First-principles data

## Hf4BN3 [Pm-3m], dilute Sn solute
r²SCAN results
E_sol(Sn_B): 6.90 eV
B-site substitutional solution enthalpy of Sn at solute saturation: 7.60 eV
volume change per Sn atom substituting for B: 19.5 Å3